First-principles data

WMoTe$_{2}$Se$_{2}$ (space group P3m1, #156) (temp. 300 K) was studied in r2SCAN+rVV10, where its median heat-carrier speed in the least thermally conductive direction equals 1.3 km/s and its median lifetime of the phonons responsible for heat conduction along the hardest heat-flow direction equals 180 ps.
GeSeS (space group P21/c) (at 600 K) was studied in r2SCAN+rVV10, where its median speed of heat-carrying phonons along the highest-κ direction equals 1.5 km/s and its median lifetime of phonons carrying heat along the best-conducting direction equals 7.4 ps.
Within r²SCAN, HoBi2O4Br (space group P4/mmm) (at 300 K) is found to have a median heat-carrier speed in the least thermally conductive direction of 1.3 km/s and a median lifetime of the phonons responsible for heat conduction along the hardest heat-flow direction of 42 ps.
Within r²SCAN, TlYbS2 (space group R-3m) (at 300 K) is found to have a median heat-carrier speed in the least thermally conductive direction of 0.95 km/s and a median lifetime of the phonons responsible for heat conduction along the hardest heat-flow direction of 12 ps.
Within r²SCAN, YSF (space group Pnma, #62) (temp. 300 K) is found to have a median speed of heat-carrying phonons along the highest-κ direction of 2.2 km/s and a median lifetime of phonons carrying heat along the best-conducting direction of 5.3 ps.
Within r²SCAN, SrTeO4 (space group Pbcn) (at 300 K) is found to have a median speed of heat-carrying phonons along the highest-κ direction of 1.9 km/s and a median lifetime of phonons carrying heat along the best-conducting direction of 7.2 ps.
LaP5 (space group P21/m) (at 600 K) was studied in r²SCAN, where its median heat-carrier speed in the least thermally conductive direction equals 1.2 km/s and its median lifetime of the phonons responsible for heat conduction along the hardest heat-flow direction equals 3.6 ps.
Ba2VO(PO4)2 (space group C2/c) (at 300 K) was studied in r2SCAN+U, where its median speed of heat-carrying phonons along the highest-κ direction equals 1.9 km/s and its median lifetime of phonons carrying heat along the best-conducting direction equals 1.4 ps.
Within r²SCAN, Ba$_{2}$AgSbO$_{6}$ (space group I4/m, #87) (temp. 300 K) is found to have a median heat-carrier speed in the least thermally conductive direction of 1.6 km/s and a median lifetime of the phonons responsible for heat conduction along the hardest heat-flow direction of 3.9 ps.
Within r²SCAN, SrBiO$_{2}$I (space group Cmcm, #63) (temp. 300 K) is found to have a median speed of heat-carrying phonons along the highest-κ direction of 1.6 km/s and a median lifetime of phonons carrying heat along the best-conducting direction of 9.6 ps.
Within r2SCAN+rVV10, haydeeite (Cu$_{3}$Mg(OH)$_{6}$Cl$_{2}$) (temp. 300 K) is found to have a median heat-carrier speed in the least thermally conductive direction of 1.9 km/s and a median lifetime of the phonons responsible for heat conduction along the hardest heat-flow direction of 12 ps.
Na$_{2}$Cu$_{2}$ZrS$_{4}$ (space group C2/m, #12) (temp. 300 K) was studied in r²SCAN, where its median heat-carrier speed in the least thermally conductive direction equals 2.0 km/s and its median lifetime of the phonons responsible for heat conduction along the hardest heat-flow direction equals 6.5 ps.